SmNiSi (I4$_{1}$md) by MACE-MPA-0 (machine-learned potential) → E$_{f}$ -0.75 eV atom⁻¹
V$_{3}$Re$_{4}$Si (Pmmm) by PBEsol → E$_{f}$ -0.35 eV atom⁻¹
Sr$_{2}$NiPdSe$_{4}$ (C2/m) by r2SCAN → E$_{f}$ -1.25 eV atom⁻¹
Ru$_{7}$Pt (P-6m2) by MACE-MPA-0 (machine-learned potential) → E$_{f}$ 0.02 eV atom⁻¹
Au$_{4}$Ni (I4/mmm) by PBEsol → E$_{f}$ 0.02 eV atom⁻¹
SnTaSTe3 (P3m1) by r2SCAN+D3(BJ) → E$_{f}$ -0.34 eV atom⁻¹
TiV2Mo (Immm) by MACE-MPA-0 (machine-learned potential) → E$_{f}$ -0.05 eV atom⁻¹
Li2InGaSe2Te2 (P1) by PBEsol → E$_{f}$ -0.67 eV atom⁻¹
Zr$_{4}$RhMn (I422) by PBEsol → E$_{f}$ -0.29 eV atom⁻¹
Cu$_{2}$In$_{2}$Se$_{2}$TeS (P1) by r2SCAN → E$_{f}$ -0.52 eV atom⁻¹
Zn$_{9}$Se$_{8}$ (Fm-3m) by SevenNet-l3i5 (machine-learned potential) → E$_{f}$ -0.50 eV atom⁻¹
TaSn2S6 (R-3) by MS1 (remark: doubtful: it includes the strain energy of another functional's geometry) → E$_{f}$ -0.54 eV atom⁻¹
Na$_{2}$LaYS$_{4}$ (P2/m) by PBEsol → E$_{f}$ -1.87 eV atom⁻¹
Sr$_{2}$ZrTiO$_{6}$ (P4mm) by r2SCAN (remark: doubtful: it includes the strain energy of another functional's geometry) → E$_{f}$ -3.48 eV atom⁻¹
MgHgSe$_{2}$ (C2/c) by HSE06 (remark: doubtful: it includes the strain energy of another functional's geometry) → E$_{f}$ -0.78 eV atom⁻¹
IrPt$_{8}$ (I4/mmm) by r2SCAN → E$_{f}$ 0.04 eV atom⁻¹
BaSrNb2O6 (Fm-3m) by r2SCAN → E$_{f}$ -3.16 eV atom⁻¹
Sr$_{2}$NiI (P2$_{1}$/m) by PET-OMat-S (machine-learned potential) → E$_{f}$ -0.71 eV atom⁻¹
LaRh$_{6}$Ge$_{4}$ (P-6m2) by SevenNet-0 (machine-learned potential) → E$_{f}$ -0.77 eV atom⁻¹
CaLaNi$_{2}$Pb$_{2}$ (P-3m1) by PBEsol → E$_{f}$ -0.33 eV atom⁻¹
NbPdAg (I4mm) by r2SCAN → E$_{f}$ 0.01 eV atom⁻¹
Ga6AlAs6Sb (R3m) by BEEF-vdW (remark: doubtful: it includes the strain energy of another functional's geometry) → E$_{f}$ -0.31 eV atom⁻¹
YCu$_{2}$Sb (P6$_{3}$/mmc) by PBEsol → E$_{f}$ -0.51 eV atom⁻¹
Zn3GeS4 (Pmm2) by AM05 (remark: doubtful: it includes the strain energy of another functional's geometry) → E$_{f}$ -0.50 eV atom⁻¹
CaCu$_{6}$Ga$_{2}$ (P4/mmm) by PET-OMAD-S (machine-learned potential) → E$_{f}$ -0.15 eV atom⁻¹
Cu$_{2}$C$_{3}$S$_{3}$ (P-1) by r2SCAN → E$_{f}$ -0.03 eV atom⁻¹
In$_{2}$AlSb$_{3}$ (Cmmm) by r2SCAN → E$_{f}$ 0.00 eV atom⁻¹
CsSrCaO$_{6}$Cl (R3) by LDA (remark: doubtful: it includes the strain energy of another functional's geometry) → E$_{f}$ -1.66 eV atom⁻¹
TiGe3 (Cmcm) by HSE06 (remark: doubtful: it includes the strain energy of another functional's geometry) → E$_{f}$ -0.20 eV atom⁻¹
HfCr$_{2}$C$_{2}$ (R-3m) by MS-PBEl (remark: doubtful: it includes the strain energy of another functional's geometry) → E$_{f}$ -0.10 eV atom⁻¹
Zr$_{2}$S$_{2}$SeTe (Cm) by r2SCAN+rVV10 → E$_{f}$ -1.58 eV atom⁻¹
Ga$_{5}$N$_{2}$Sb$_{3}$ (Cm) by PET-MAD-S 1.6 (machine-learned potential) → E$_{f}$ 0.01 eV atom⁻¹